First-principles data

Within ωB97M-V//r2SCAN+rVV10, Sn(NMe2)4 adsorbed on α-cristobalite SiO2(101) with 4.9 single silanols per nm² (molecularly adsorbed at 0.61 per nm²) (remark: the same calculation in r2SCAN+rVV10 missed its lab check) is found to have an adsorption energy (negative if bound) of -1.28 eV.